First-principles data

| compound | symmetry | method | result |
|---|---|---|---|
| Ni1 Si1 Th1 | I4$_{1}$md | r2SCAN | intraband plasma frequency Ω$_{p}$ 3.1 eV; root-mean-square Fermi velocity 0.30 ×10⁶ m/s; logarithmic average phonon frequency ω$_{log}$ 13 meV; root-mean-square phonon energy ħω_2 weighted by electron–phonon coupling 18 meV; λ⟨ω²⟩ 210 meV²; median phonon energy weighted by α²F(ω)/ω 12 meV |
| Mg2Pt | I4/mcm | PBEsol+SOC | intraband plasma frequency Ω$_{p}$ 4.6 eV; root-mean-square Fermi velocity 0.70 ×10⁶ m/s; logarithmic average phonon frequency ω$_{log}$ 16 meV; root-mean-square phonon energy ħω_2 weighted by electron–phonon coupling 22 meV; λ⟨ω²⟩ 86 meV²; median phonon energy weighted by α²F(ω)/ω 19 meV |
| C3 Ti2 Zr2 | C2/m | r2SCAN | intraband plasma frequency Ω$_{p}$ 3.5 eV; root-mean-square Fermi velocity 0.40 ×10⁶ m/s; logarithmic average phonon frequency ω$_{log}$ 39 meV; root-mean-square phonon energy ħω_2 weighted by electron–phonon coupling 48 meV; λ⟨ω²⟩ 650 meV²; median phonon energy weighted by α²F(ω)/ω 36 meV |
| CaPdPb | P-62m | r2SCAN | plasma energy ħω_p along a 3.4 eV; plasma frequency ω$_{p}$ along c 4.3 eV |
| B4 Nb1 Sc1 | Immm | r2SCAN | intraband plasma frequency Ω$_{p}$ 4.2 eV; root-mean-square Fermi velocity 0.71 ×10⁶ m/s; logarithmic average phonon frequency ω$_{log}$ 44 meV; root-mean-square phonon energy ħω_2 weighted by electron–phonon coupling 57 meV; λ⟨ω²⟩ 550 meV²; median phonon energy weighted by α²F(ω)/ω 39 meV |
| Be2 Ca1 Ge2 | P4/nmm | r2SCAN | intraband plasma frequency Ω$_{p}$ 5.4 eV; root-mean-square Fermi velocity 1.16 ×10⁶ m/s; DOS at E$_{F}$ summed over both spin channels 0.13 per eV per atom; EPC constant λ 0.27; λ$_{tr}$ 0.33; phonon energy at 50% of the integrated transport EPC strength λ$_{tr}$ 19 meV |
| Au3 Hf1 | Pmmn | r2SCAN | plasma energy ħω_p along a 4.6 eV; b-axis plasma energy 5.8 eV; plasma frequency ω$_{p}$ along c 3.7 eV |
| Ag2 Al7 Ca3 | R$\bar{3}$m | r2SCAN | intraband plasma frequency Ω$_{p}$ 4.8 eV; root-mean-square Fermi velocity 0.69 ×10⁶ m/s; logarithmic average phonon frequency ω$_{log}$ 21 meV; root-mean-square phonon energy ħω_2 weighted by electron–phonon coupling 25 meV; λ⟨ω²⟩ 210 meV²; median phonon energy weighted by α²F(ω)/ω 24 meV |
| Au5 K1 | P6/mmm | PBEsol+SOC | plasma energy ħω_p along a 4.7 eV; plasma frequency ω$_{p}$ along c 5.9 eV |
| Ge1 Rh1 Sm1 | Pnma | r2SCAN | intraband plasma frequency Ω$_{p}$ 3.0 eV; root-mean-square Fermi velocity 0.37 ×10⁶ m/s; logarithmic average phonon frequency ω$_{log}$ 11 meV; root-mean-square phonon energy ħω_2 weighted by electron–phonon coupling 14 meV; λ⟨ω²⟩ 100 meV²; median phonon energy weighted by α²F(ω)/ω 12 meV |
| Al1 Co1 Ga4 | I4/mcm | r2SCAN | intraband plasma frequency Ω$_{p}$ 2.9 eV; root-mean-square Fermi velocity 0.37 ×10⁶ m/s; DOS at E$_{F}$ summed over both spin channels 0.37 per eV per atom; EPC constant λ 0.67; λ$_{tr}$ 0.67; phonon energy at 50% of the integrated transport EPC strength λ$_{tr}$ 14 meV |
| Au1 Mo1 Pd2 | P4/mmm | PBEsol+SOC | intraband plasma frequency Ω$_{p}$ 6.2 eV; root-mean-square Fermi velocity 0.63 ×10⁶ m/s; DOS at E$_{F}$ summed over both spin channels 0.57 per eV per atom; EPC constant λ 0.37; λ$_{tr}$ 0.49; phonon energy at 50% of the integrated transport EPC strength λ$_{tr}$ 14 meV |
| ordered Zr$_{0.125}$Ti$_{0.875}$N | Fm$\bar{3}$m | r2SCAN | intraband plasma frequency Ω$_{p}$ 7.2 eV; root-mean-square Fermi velocity 0.69 ×10⁶ m/s; logarithmic average phonon frequency ω$_{log}$ 31 meV; root-mean-square phonon energy ħω_2 weighted by electron–phonon coupling 39 meV; λ⟨ω²⟩ 1200 meV²; median phonon energy weighted by α²F(ω)/ω 28 meV |
| In$_{3}$SbTe$_{2}$ (IST) | Immm | PBEsol+SOC | plasma energy ħω_p along a 5.8 eV; b-axis plasma energy 6.2 eV; plasma frequency ω$_{p}$ along c 5.5 eV |
| Hf6 Rh1 Sb2 | P$\bar{6}$2m | r2SCAN | plasma energy ħω_p along a 1.8 eV; plasma frequency ω$_{p}$ along c 5.5 eV |
| In1 La1 Mg1 Zn2 | I$\bar{4}$m2 | r2SCAN | plasma energy ħω_p along a 4.5 eV; plasma frequency ω$_{p}$ along c 4.6 eV |
| As2 Ho1 Ni4 | P4$_{2}$/mnm | r2SCAN | intraband plasma frequency Ω$_{p}$ 2.9 eV; root-mean-square Fermi velocity 0.27 ×10⁶ m/s; logarithmic average phonon frequency ω$_{log}$ 17 meV; root-mean-square phonon energy ħω_2 weighted by electron–phonon coupling 20 meV; λ⟨ω²⟩ 95 meV²; median phonon energy weighted by α²F(ω)/ω 18 meV |
| B2 Fe5 P1 | I4/mcm | PBEsol | ħω_p (majority spin) 2.0 eV; majority-spin density of states at the Fermi level 0.25 per eV per atom; EPC constant λ (majority spin) 0.33; λ$_{tr}$ (majority spin) 0.34; plasma frequency of the minority-spin carriers 2.4 eV; minority-spin DOS at E$_{F}$ 0.60 per eV per atom |
| ordered Hf$_{0.5}$Ti$_{0.5}$N | P4/mmm | PBEsol+SOC | intraband plasma frequency Ω$_{p}$ 7.9 eV; root-mean-square Fermi velocity 0.80 ×10⁶ m/s; DOS at E$_{F}$ summed over both spin channels 0.40 per eV per atom; EPC constant λ 0.85; λ$_{tr}$ 1.16; phonon energy at 50% of the integrated transport EPC strength λ$_{tr}$ 22 meV |
| Ga2 Mn2 Si1 | P$\bar{3}$m1 | PBEsol | ħω_p (majority spin) 3.3 eV; majority-spin density of states at the Fermi level 0.59 per eV per atom; EPC constant λ (majority spin) 0.63; λ$_{tr}$ (majority spin) 0.73; plasma frequency of the minority-spin carriers 2.5 eV; minority-spin DOS at E$_{F}$ 0.19 per eV per atom |
| Sr2Rh4ZnAs3 | P-4m2 | r2SCAN | intraband plasma frequency Ω$_{p}$ 3.6 eV; root-mean-square Fermi velocity 0.42 ×10⁶ m/s; DOS at E$_{F}$ summed over both spin channels 0.52 per eV per atom; EPC constant λ 0.60; λ$_{tr}$ 0.60; phonon energy at 50% of the integrated transport EPC strength λ$_{tr}$ 11 meV |
| Ca3 Ir4 Si4 | I$\bar{4}$3m | PBEsol+SOC | intraband plasma frequency Ω$_{p}$ 2.0 eV; root-mean-square Fermi velocity 0.20 ×10⁶ m/s; logarithmic average phonon frequency ω$_{log}$ 18 meV; root-mean-square phonon energy ħω_2 weighted by electron–phonon coupling 26 meV; λ⟨ω²⟩ 380 meV²; median phonon energy weighted by α²F(ω)/ω 18 meV |
| α-ThSi2-type lanthanum disilicide | - | r2SCAN | intraband plasma frequency Ω$_{p}$ 5.0 eV; root-mean-square Fermi velocity 0.68 ×10⁶ m/s; DOS at E$_{F}$ summed over both spin channels 0.45 per eV per atom; EPC constant λ 0.53; λ$_{tr}$ 0.52; phonon energy at 50% of the integrated transport EPC strength λ$_{tr}$ 22 meV |
| Ca2 Pt3 Zn1 | R$\bar{3}$m | r2SCAN | plasma energy ħω_p along a 3.6 eV; plasma frequency ω$_{p}$ along c 4.6 eV |